{"compound": "ordered Bi2Se2.5S0.5", "space_group": "Pm", "method": "PET-OMat-S+D3(BJ) (machine-learned potential)", "formation energy referenced to the R-3m phases of Bi2S3 and Bi2Se3 [meV atom⁻¹]": 5.966}
{"compound": "Bi2Se2S", "space_group": "P2/m", "method": "DFT-PBEsol", "remark": "doubtful: it includes the strain energy of another functional's geometry", "formation energy referenced to the R-3m phases of Bi2S3 and Bi2Se3 [meV atom⁻¹]": 10.17}